Crystal	Case	Theory	Remark	Result
amorphous Al₂O₃ with a surface OH density of 7.2 nm⁻²	C atom (in C16H41HfN4; bonded to 3 H and C; one of 8 alike) of reacted Hf(NEt2)4 (turned into C16H41HfN4 (with H from the slab, on O)), 0.45 nm⁻² coverage	r²SCAN ΔSCF on r²SCAN+rVV10 geometries	not checked against measurements; one small patch, and a learned potential made the glass; the surface is metastable, as it has a lower form; other products may be lower	core-level C 1s binding-energy shift (relative to C bonded to 3 H and C in gaseous Hf(NEt2)4) -0.14 eV; initial-state part of the C 1s shift (relative to C bonded to 3 H and C in gaseous Hf(NEt2)4) 0.32 eV; final-state (screening) part of the C 1s shift (relative to C bonded to 3 H and C in gaseous Hf(NEt2)4) -0.46 eV
α-cristobalite SiO₂(101) surface with 4.9 single silanol groups per nm²	C atom (bonded to 2 N and C; one of 2 alike) of intact adsorbed bis(N,N'-diisopropylacetamidinato)magnesium, 0.61 nm⁻² coverage	r²SCAN ΔSCF on r²SCAN+rVV10 geometries	not checked against measurements; at best metastable, as a reacted form is lower	core-level C 1s binding-energy shift (relative to C bonded to 2 N and C in gaseous Mg(iPr-amd)2) 0.18 eV; initial-state part of the C 1s shift (relative to C bonded to 2 N and C in gaseous Mg(iPr-amd)2) 0.76 eV; final-state (screening) part of the C 1s shift (relative to C bonded to 2 N and C in gaseous Mg(iPr-amd)2) -0.58 eV
(-111)-oriented monoclinic HfO₂ after surface hydroxylation (2.3 × 10¹⁴ terminal and 2.3 × 10¹⁴ bridging OH groups/cm²)	C atom (in C3NiO3; bonded to O and Ni; one of 2 alike) of the adsorbed product of the step Ni(CO)4 → Ni(CO)3* + CO, 0.76 nm⁻² coverage	r²SCAN ΔSCF on r²SCAN+rVV10 geometries	not checked against measurements; the product may have lower forms; less sure, as electrons probably drifted into a level that the hole pulls down	core-level C 1s binding-energy shift (relative to C bonded to O and Ni in gaseous Ni(CO)4) -1.64 eV; final-state (screening) part of the C 1s shift (relative to C bonded to O and Ni in gaseous Ni(CO)4) -1.22 eV
Ru(0001), with a full layer of H in fcc hollows	C atom (in C12H33HfN4, which has no bond to the surface; bonded to 2 H, N and C; C-N 1.50 Å, C-C 1.51 Å; one of 3 alike) of reacted Hf(NEtMe)4 (turned into C12H33HfN4 (with H from the slab, with no bond to the surface)), coverage 0.63 per nm²	r²SCAN ΔSCF on r²SCAN+rVV10 geometries	not checked against measurements; other products may be lower; the hole is probably overscreened in this small cell	core-level C 1s binding-energy shift (relative to C bonded to 2 H, N and C in gaseous Hf(NEtMe)4, after adding the adsorbate-free surface's work function) 0.86 eV; final-state (screening) part of the C 1s shift (relative to C bonded to 2 H, N and C in gaseous Hf(NEtMe)4, after adding the adsorbate-free surface's work function) -1.44 eV